With DFT (PBE), we obtain for neutral tellurium on the bismuth site (Te_Bi) in tetragonal Bi2O2Te (I4/mmm) (25 atoms per supercell) a density of states within about 0.4 eV of the Fermi level of 0.130 states/eV per atom.
Calculations on antimony replacing silicon (Sb_Si) (next to 2 Co and 2 Ni) in orthorhombic cobalt nickel silicide CoNi2Si6 (Immm) (substitution level 1/24) with DFT-LDA yield a density of states within about 0.4 eV of the Fermi level of 0.210 states/eV per atom.
Calculations on Zr2RuPtNi2Si4 (C222) with r2SCAN meta-GGA yield a density of states within about 0.4 eV of the Fermi level of 0.480 states/eV per atom, a highest zone-centre vibration of the computed cell of 525.6 cm⁻¹ and an energy of mixing from ZrRuNiSi2 and ZrPtNiSi2 in the I-4m2 structure of -8.539 meV/atom.
With r2SCAN meta-GGA, we obtain for B20 NiSi (P213) a density of states within about 0.4 eV of the Fermi level of 0.328 states/eV per atom.
Calculations on zinc replacing germanium (Zn_Ge) in CrSi2-type TaGe2 (16.7% Zn substitution) with AM05 yield a density of states within about 0.4 eV of the Fermi level of 0.300 states/eV per atom.
Calculations on a neutral platinum-site vacancy (V_Pt) in cubic intermetallic PtInGa (F-43m) (24 atoms per supercell) with DFT (PBEsol) yield a density of states within about 0.4 eV of the Fermi level of 0.441 states/eV per atom.
With revPBE, we obtain for TiCoGe (P-62m) a density of states within about 0.4 eV of the Fermi level of 0.789 states/eV per atom, a spin polarisation near the Fermi level of 5.94 % and a largest spin moment on one atom of 0.288 μB.
With DFT (PBE), we obtain for aluminum replacing germanium (Al_Ge) (site 2 of 3) in trigonal Ge3Si2C (P3m1) (8.33% Al substitution) a density of states within about 0.4 eV of the Fermi level of 0.131 states/eV per atom.
Calculations on niobium replacing titanium (Nb_Ti) in monoclinic titanium palladium silicide TiPdSi2 (P21/m) (12.5% Nb substitution) with DFT (PBEsol) (remark: doubtful: the average over energy may be far from the value at the Fermi level itself, and can even change the other way) yield a density of states within about 0.4 eV of the Fermi level of 0.406 states/eV per atom.
Calculations on cubic potassium rubidium tungsten chloride KRbWCl6 (F-43m) with r2SCAN meta-GGA yield a density of states within about 0.4 eV of the Fermi level of 0.820 states/eV per atom and a highest zone-centre vibration of the computed cell of 354.5 cm⁻¹.
Calculations on a neutral Ti vacancy in α-Ti (P63/mmc) (36-atom cell) with DFT (PBE) yield a density of states within about 0.4 eV of the Fermi level of 1.301 states/eV per atom.
Calculations on CuZn (R-3m) with DFT-LDA (remark: doubtful) yield a density of states within about 0.4 eV of the Fermi level of 0.241 states/eV per atom.
With r2SCAN meta-GGA, we obtain for rhombohedral intermetallic NiAl (R-3m) (+1.6% biaxial strain in the (0001) plane ({111} of the parent cubic lattice)) a density of states within about 0.4 eV of the Fermi level of 0.455 states/eV per atom.
With rSCAN, we obtain for Sb substituting for Pt in VPtS4 (P-3m1) (1 in 4) a density of states within about 0.4 eV of the Fermi level of 0.456 states/eV per atom, a spin polarisation near the Fermi level of 80.45 %, a net spin moment of the cell of 5 μB and a largest spin moment on one atom of 1.433 μB.
Calculations on neutral interstitial platinum (Pt_i) in orthorhombic PdPtGeSi (Pmc21) (32 atoms per supercell) with r2SCAN+SOC yield a density of states within about 0.4 eV of the Fermi level of 0.259 states/eV per atom.
With DFT (PBE), we obtain for orthorhombic Mo9B5P (Amm2) (pair arrangement: intermediate) a density of states within about 0.4 eV of the Fermi level of 0.608 states/eV per atom and an interaction energy of the pair (negative for attraction) of -0.203 eV.
Calculations on a neutral oxygen-site vacancy (V_O) in delafossite CoPdO2 (28 atoms per supercell) with DFT (PBE) yield a density of states within about 0.4 eV of the Fermi level of 0.433 states/eV per atom.
With DFT (PBEsol), we obtain for orthorhombic tin germanide SnGe (Pmma) a density of states within about 0.4 eV of the Fermi level of 0.101 states/eV per atom.
Calculations on a neutral hydrogen interstitial (H_i) in cubic molybdenum cobalt silicide MoCoSi (F-43m) (24 atoms per supercell) with DFT (PBE) (remark: doubtful) yield a density of states within about 0.4 eV of the Fermi level of 0.897 states/eV per atom, a spin polarisation near the Fermi level of 23.45 % and a largest spin moment on one atom of 0.339 μB.
With vdW-DF-cx, we obtain for lanthanum replacing barium (La_Ba) (13-fold site) in tetragonal barium silicide Ba5Si3 (P4/ncc) (substitution level 1/20) a density of states within about 0.4 eV of the Fermi level of 0.594 states/eV per atom.
With r2SCAN meta-GGA, we obtain for boron replacing carbon (B_C) (next to 2 Hf and 4 Zr) in monoclinic Zr4HfC2N3 (Cm) (substitution level 1/6) a density of states within about 0.4 eV of the Fermi level of 0.236 states/eV per atom.
Calculations on a neutral Ni-on-Si antisite (next to 1 Co and 3 Ni) in Co2NiSi6 (P-3m1) (36-atom cell) with PW91 yield a density of states within about 0.4 eV of the Fermi level of 0.359 states/eV per atom.
Calculations on Ba2FeNbO6 (P4/mmm) with WC (remark: not the ground state) yield a density of states within about 0.4 eV of the Fermi level of 0.210 states/eV per atom, a spin polarisation near the Fermi level of -39.91 % and a largest spin moment on one atom of 3.614 μB.
Calculations on neutral silicon on the cobalt site (Si_Co) in tetragonal hafnium cobalt nickel silicide HfCoNiSi2 (I-4m2) (25 atoms per supercell) with DFT (PBEsol) yield a density of states within about 0.4 eV of the Fermi level of 0.557 states/eV per atom, a spin polarisation near the Fermi level of -2.73 % and a largest spin moment on one atom of 0.180 μB.
Calculations on a neutral silicon-site vacancy (V_Si) (site 1 of 6) in trigonal Sn2Si6C7Ge (P3m1) (48 atoms per supercell) with DFT (PBEsol) yield a density of states within about 0.4 eV of the Fermi level of 0.191 states/eV per atom.
Calculations on rhombohedral hafnium tungsten bismuth antimonide Hf6W6Bi3Sb (R3) with DFT (PBE) yield a density of states within about 0.4 eV of the Fermi level of 0.597 states/eV per atom and an energy of mixing from Hf3W3Sb2 and Hf3W3Bi2 in the R32 structure of -0.127 meV/atom.
Calculations on monoclinic ZrHf5C3N3 (Cm) with DFT-LDA yield a density of states within about 0.4 eV of the Fermi level of 0.269 states/eV per atom and an energy of mixing from Zr2CN and Hf2CN in the C2/m structure of 0.085 meV/atom.
Calculations on orthorhombic ruthenium iridium oxide Ru3IrO8 (Cmmm) with DFT (PBE) yield a density of states within about 0.4 eV of the Fermi level of 0.581 states/eV per atom.
With RPBE, we obtain for Pt6Si3Ge (C2/m) a density of states within about 0.4 eV of the Fermi level of 0.358 states/eV per atom.
With r2SCAN meta-GGA, we obtain for As substituting for Si (next to 9 Si, 2 Ti and 3 Zr) in ZrTiSi4 (F222) (25% As) a density of states within about 0.4 eV of the Fermi level of 0.307 states/eV per atom.
Calculations on tetragonal cobalt sulfide Co3S4 (I41/amd) with WC yield a density of states within about 0.4 eV of the Fermi level of 0.613 states/eV per atom.
Calculations on a neutral Ti vacancy (site 1 of 3) in Ti4CN3 (Pmmm) (32-atom cell) with DFT-LDA yield a density of states within about 0.4 eV of the Fermi level of 0.302 states/eV per atom.